First-principles data

Crystal & Functional & Remark & ΔE$_{seg}$ (reference: most stable solute site in bulk Ag, negative = segregation favored) [eV] \\
\hline
diffusion of C along the fcc Ag Σ5 (210)[001] symmetric tilt GB & DFT-PBEsol & the same calculation in r2SCAN missed its lab check & -0.44 \\